Calculations on HfCl4 adsorbed on a full inhibitor layer of butylsilane (bound by SiH3(nBu) → SiC4H10* + H2; 6.3 per nm²), less one molecule per cell, on Ru (0001), bare (1.57 nm² supercell, gas pressure 10 Pa) with transition-state theory on rev-vdW-DF2//r2SCAN+rVV10 (remark: not checked against measurements; the reference layer relaxed to a lower form; with estimated vibrations) yield a log10 of the equilibrium site occupancy (fraction of sites) by the intact molecule at 250 °C, neglecting reactions of -10.1.
With RPBE//r2SCAN+rVV10, we obtain for dimethylbis(methylcyclopentadienyl)hafnium adsorbed on bare TiN(100) slab (slab cell with a surface area of 1.78 nm²) (remark: not checked against measurements) a non-dissociative adsorption energy (negative if bound) of 0.58 eV.